Computed values

The recoil ejection of OH from the surface of amorphous HfO$_2$ with 6.7 OH per nm² (COM kick to OH along the outward normal, E$_{recoil}$ = 8.147 eV, 2 O-Hf bonds to slab, group's O at depth 1.41 Å from topmost atom, A$_{cell}$ = 1.19 nm², T = 0 K, one run) was studied in r2SCAN molecular dynamics (remark: a learned potential made the glass), where its magnetic moment within the OH's atomic spheres (at 5.73 fs) equals 0.00 μB, its magnetic moment within the OH's atomic spheres (at 12.15 fs) equals 0.00 μB, its magnetic moment within the OH's atomic spheres (at 18.32 fs) equals 0.00 μB, its magnetic moment within the OH's atomic spheres (at 26.68 fs) equals 0.00 μB, its magnetic moment within the OH's atomic spheres (at 37.16 fs) equals 0.00 μB and its magnetic moment within the OH's atomic spheres (at 47.66 fs) equals 0.39 μB.

Within HSE06, Ca on Al's site next to Y on Al's site in wurtzite AlN in P63mc (charge +1, spin 1, about Cs symmetry, nucleus: Al with 4 N at 1.85 to 1.90 Å, 1.9 Å from the atom with the most spin, mean of 2 alike) is found to have a quadrupole coupling eQVzz/h of ²⁷Al of 6.62 MHz, a field-gradient asymmetry η of 0.65, a net spin on the atom (in its Voronoi cell) of -0.005 electrons, a net s spin on the atom (in its PAW sphere) of -0.003 electrons, a net p spin on the atom (in its PAW sphere) of -0.006 electrons and a net d spin on the atom (in its PAW sphere) of 0.003 electrons.